DFT results

At the rev-vdW-DF2 level, the band of the O-H stretch of weakly hydrogen-bonded OH bonded to Si (3 modes per cell) at the reacting site after the step O-SiMe3* + Si2Cl6 → O-Si(SiCl3)Cl2* + SiMe3Cl (earlier: SiMe3(NMe2) binds at O-H and loses NMe2 as HNMe2; SiCl3 = trichlorosilyl) on hydroxylated α-cristobalite SiO2(101) (single silanols, 4.9 OH/nm²) (cell covering 1.6 square nanometres) (remark: the product may have lower forms) shows a d_avg of the bonds involved in the stretching mode of 0.976 angstrom.